DFT results

compound & symmetry & theory & magnetic moment per atom [μ_B/atom] \\
\hline
scandium nickel germanide ScNiGe & P6$_3$/mmc, no. 194 & r²SCAN & 0.00 \\
thallium lanthanum telluride TlLaTe$_2$ & R3m, no. 160 & r²SCAN & 0.00 \\
Hf2IrGe & Amm2 & r²SCAN & 0.00 \\
Mg2Nb2C & P-3m1 & r²SCAN & 0.00 \\